Calculated properties

Calculations on substitutional S on the O site near the interface of amorphous HfO2 on monolayer WS2 (distance to interface 1 = 6.0 Å, in a-HfO2, Hf coordination number 3) with TASK (remark: one site in one model; the same calculation in HSE06 missed its lab check) yield an Et − EV (+2/0, ML WS2) of 0.36 eV.
Calculations on a boron substitutional neighboring a fluorine interstitial in diamond-cubic germanium (space group Fd-3m, no. 227) (expt. lattice, q = 0, sym. Cs) with RPBE yield a length of the F–B bond at the defect center in a supercell of 64 lattice sites with single-k-point sampling of 1.485 Å.
Calculations on zinc blende ZnO with Li on 8.33% of the cation sites and compensating vacancies on 4.17% of the O sites (stress-free, one quasi-random Zn44Li4O46 cell) with LDA (remark: not checked against measurements) yield a total energy relative to the wurtzite structure of 13.7 meV per formula unit.
With r²SCAN with HSE06 band edges, we obtain for silver substituting for zinc in MgZnO2 (space group Pmc2_1, no. 26) (chemically ordered alloy) (remark: less sure for a partly filled d or f shell; the host's gap may be too narrow; this method missed its lab check) a donor level (+/0) above Ev of 1.01 eV, a donor level (+/0) below Ec of 2.85 eV, an acceptor level (0/-) above Ev of 1.98 eV and an acceptor level (0/-) below Ec of 1.89 eV.
With r2SCAN, we obtain for gallium antimonide (space group F-43m, no. 216) (under [111] uniaxial compressive stress) (remark: past the first instability in r2SCAN) an ε_trans along [1-10] at ε_axial = −16% of 4.7 %, an ε_trans along [1-10] at ε_axial = −18% of 5.4 % and an ε_trans along [1-10] at ε_axial = −20% of 6.4 %.
With r2SCAN, we obtain for an O atom (bonded to 3 Ga; 2.65 Å from the defect) at an O vacancy (charge 0; the missing O was bonded to 1 In, 2 Ga and 1 Zn; nearest metals Ga at 1.5 Å, Zn at 1.7 Å, Ga at 2.3 Å, In at 2.3 Å and Ga at 3.5 Å) in amorphous multicomponent oxide with In, Ga and Zn cations in a mole ratio of 1:4:1 (remark: such values missed their lab check; a learned potential made the glass) a C_Q(¹⁷O) of 4.73 MHz and a quadrupolar asymmetry parameter ηQ of 0.52.
With r2SCAN, we obtain for (111) cleavage with V replacing Rh atoms at the fracture plane in rhodium (space group Fm-3m, no. 225) (4.0 V atoms/nm² (1 per 4 primitive in-plane cells), charge-neutral supercell, cleavage plane between atomic layers 2.19 Å apart, V in the crystal prior to cleavage) (remark: r2SCAN probably overstates the clean faces' magnetism) a Bader charge on V of 1.27 e, a shortest vanadium-rhodium distance of 2.646 Å and an expansion perpendicular to the sheet of 0.00 Å.
With one-shot HSE06 on r²SCAN+rVV10 orbitals and geometries, we obtain for brookite TiO2(111) (Pbca, free-standing slab, 6 cation layers) (9.2 x 5.4 x 5.1 Å reference cell for hkl, uncovered surfaces) (remark: not checked against measurements; these methods wrongly put other TiO2 phases below rutile) a ΔE vs. bulk rutile (P42/mnm) of 123.9 meV per cation and an energy of the parent bulk crystal relative to bulk rutile (P42/mnm) of -42.7 meV per cation.
With ωB97M-V//ωB97X-D3(BJ), we obtain for the gas-phase formation of Ta(CH3CH2O)(CH3)3Cl and HCl from Ta(CH3)3Cl2 and CH3CH2OH by protonolysis an Eckart-barrier tunneling enhancement factor at the highest saddle point at 100 °C of 1.4, an Eckart-barrier tunneling enhancement factor at the highest saddle point at 200 °C of 1.2, an Eckart-barrier tunneling enhancement factor at the highest saddle point at 300 °C of 1.2 and an Eckart-barrier tunneling enhancement factor at the highest saddle point at 400 °C of 1.1.
Calculations on the reaction of [Zr(OH)4(H2O)2] with C6H9N3O2 in water to give [Zr(C6H8N3O2)(OH)3] and 3 H2O (ligand, in any protonation state: L-histidinate) with LC-ωPBE-D3(BJ)/SMD//B3LYP-D4 with no outer waters (remark: not checked against measurements, and ωB97M-V/SMD's mean absolute error on binding constants is 9.3 log units) yield a logarithmic equilibrium constant log K at 25 °C of 12.7.
With RPBE//rev-vdW-DF2, we obtain for the reaction TiF4* → TiF3* + F* on Si/Ti-terminated Ti5Si3(0001) (remark: this method puts whole depositions too far uphill; the program warned about an electronic state) a ΔE of reaction with adsorbates at infinite separation of -1.15 eV.
Calculations on the reaction SiHCl3* → SiCl3* + H* on Si-terminated MnP-type RhSi(011) (axes b < a < c) precovered with 3.8 PF3 per nm² (periodic surface cell of 1.58 square nanometres) with harmonic transition-state theory on rev-vdW-DF2 (remark: this method missed its lab check on clean surfaces' barriers; may be too fast, as any rise to the separated fragments isn't counted) yield a log10 of the rate constant of the forward reaction in s⁻¹ at 200 °C of 8.2, a log10 of the rate constant of the forward reaction in s⁻¹ at 300 °C of 8.7, a log10 of the rate constant of the forward reaction in s⁻¹ at 400 °C of 9.1 and a log10 of the reactive sticking coefficient at 300 °C, neglecting site blocking by the layer of -4.3.